DFT results

RhCo4Pt3(010) (space group No. 12), film thickness 6.6 Å; DFT-r2SCAN; density of states within about 0.2 eV of the Fermi level: 0.835 states/eV per atom; spin polarisation near the Fermi level: -49.04 %; largest spin moment on one atom: 2.264 μB
Ni4GeSi (space group Pmn21), (100) surface, 7.5 Å film; EV93; density of states within about 0.2 eV of the Fermi level: 0.675 states/eV per atom
Y3Ni2Si2(010) (space group No. 71), film thickness 8.1 Å; DFT (LDA); density of states within about 0.2 eV of the Fermi level: 0.959 states/eV per atom
CoNi3Cu2(110) (space group No. 99), film thickness 5.2 Å; r2SCAN+rVV10 (remark: doubtful); density of states within about 0.2 eV of the Fermi level: 0.774 states/eV per atom; spin polarisation near the Fermi level: -72.81 %
LaFe (space group R-3m); HSEsol; density of states within about 0.2 eV of the Fermi level: 0.764 states/eV per atom; spin polarisation near the Fermi level: -16.89 %
Y4Ir2Pd (space group No. 166); DFT-PBEsol; density of states within about 0.2 eV of the Fermi level: 0.497 states/eV per atom; shear modulus (Hill average): 40.32 GPa; Young's modulus (Hill average): 107.2 GPa; elastic constant C11: 155.9 GPa; elastic constant C12: 77.76 GPa; elastic constant C13: 82.48 GPa
Hf3Ti2In, (010) slab, t_film ≈ 13 Å, surface ∥ parent {110}_tet, Mn replacing the outermost Ti; DFT-PBEsol; density of states within about 0.2 eV of the Fermi level: 1.308 states/eV per atom; spin polarisation near the Fermi level: -19.78 %; largest spin moment on one atom: 3.288 μB
LaCu2GaGe (space group No. 129); HISS; density of states within about 0.2 eV of the Fermi level: 0.319 states/eV per atom
Sc2N, (001) film, about 7 Å thick, with Ti for the outermost Sc; DFT-PBEsol; density of states within about 0.2 eV of the Fermi level: 1.052 states/eV per atom; spin polarisation near the Fermi level: -2.43 %; largest spin moment on one atom: 0.365 μB
V2MoRu3 (space group P4/mmm); DFT (LDA); density of states within about 0.2 eV of the Fermi level: 1.031 states/eV per atom
Sr2CuSi(11-20) (space group No. 160), film thickness 10.4 Å; DFT-PBEsol; density of states within about 0.2 eV of the Fermi level: 0.752 states/eV per atom
AgCu2Al(110) (space group No. 99), film thickness 10.9 Å; DFT (LDA); density of states within about 0.2 eV of the Fermi level: 0.346 states/eV per atom
Co4PdNi3 (space group C2/m), (010) surface, 6.3 Å film; DFT-PBEsol; density of states within about 0.2 eV of the Fermi level: 1.247 states/eV per atom; spin polarisation near the Fermi level: -69.82 %; largest spin moment on one atom: 1.944 μB
Mn2PAs (space group Pmn21), (010) surface, 10.6 Å film; DFT-HSE06; density of states within about 0.2 eV of the Fermi level: 0.367 states/eV per atom; spin polarisation near the Fermi level: -18.96 %; largest spin moment on one atom: 3.436 μB
Mg3Ru2PtSn3 (space group No. 189); DFT-PBEsol (remark: doubtful); density of states within about 0.2 eV of the Fermi level: 0.483 states/eV per atom
TaW3(010) (space group No. 71), film thickness 6.7 Å; DFT-PBEsol (remark: doubtful); density of states within about 0.2 eV of the Fermi level: 0.916 states/eV per atom
Zr2Pt2Ga (space group C2/c), (100) surface, 4.4 Å film; DFT-HSE06; density of states within about 0.2 eV of the Fermi level: 0.414 states/eV per atom
HfTiMoNi (space group No. 216); DFT-HSE06; density of states within about 0.2 eV of the Fermi level: 0.376 states/eV per atom; mean Fermi velocity: 4.112 10⁵ m/s
NiAuSnSb (space group No. 156); DFT-PBEsol; density of states within about 0.2 eV of the Fermi level: 0.427 states/eV per atom; mean Fermi velocity: 7.288 10⁵ m/s; shear modulus (Hill average): 38.12 GPa; Young's modulus (Hill average): 102.4 GPa; elastic constant C11: 156.7 GPa; elastic constant C12: 86.71 GPa
YIr2P2(100) (space group No. 129), film thickness 6.1 Å; DFT-HSE06; density of states within about 0.2 eV of the Fermi level: 0.288 states/eV per atom
Sr3MgIn2 (space group P4/mmm), (110) surface, 11.5 Å film; DFT-PBEsol (remark: doubtful); density of states within about 0.2 eV of the Fermi level: 0.784 states/eV per atom
Fe2CoNi3 (space group No. 164); DFT-PBEsol; density of states within about 0.2 eV of the Fermi level: 0.998 states/eV per atom; spin polarisation near the Fermi level: -56.54 %; largest spin moment on one atom: 2.416 μB
Ti3Cu4Si2 (space group P-62m); DFT-HSE06; density of states within about 0.2 eV of the Fermi level: 0.329 states/eV per atom
Fe8Si(101) (space group No. 139), film thickness 6.2 Å; HISS; density of states within about 0.2 eV of the Fermi level: 0.232 states/eV per atom; spin polarisation near the Fermi level: -17.42 %; largest spin moment on one atom: 3.212 μB
WPd3(100) (space group No. 59), film thickness 9.0 Å; r2SCAN+SOC; density of states within about 0.2 eV of the Fermi level: 0.772 states/eV per atom
Ti2PtNiAl2(11-20) (space group No. 187), film thickness 6.5 Å; DFT-PBEsol; density of states within about 0.2 eV of the Fermi level: 1.138 states/eV per atom
Mg6Ir2Rh, (0001) slab, ≈8-Å-thick layer with the outermost Mg substituted by Ag, indices in the ordered crystal's lattice basis; DFT-HSE06; density of states within about 0.2 eV of the Fermi level: 0.447 states/eV per atom
Sr2PdGa10(101) (space group No. 139), film thickness 4.3 Å; DFT-r2SCAN; density of states within about 0.2 eV of the Fermi level: 0.453 states/eV per atom
LaYInGa(110) (space group No. 216), film thickness 5.3 Å; DFT-HSE06; density of states within about 0.2 eV of the Fermi level: 0.821 states/eV per atom
Au5Zn2(001) (space group No. 15), film thickness 7.3 Å; DFT-HSE06 (remark: doubtful); density of states within about 0.2 eV of the Fermi level: 0.253 states/eV per atom
TiNiGe2 (space group No. 129); r2SCAN+rVV10; density of states within about 0.2 eV of the Fermi level: 0.724 states/eV per atom
CaPtAl(010) (space group No. 57), film thickness 15.1 Å; DFT-r2SCAN; density of states within about 0.2 eV of the Fermi level: 0.342 states/eV per atom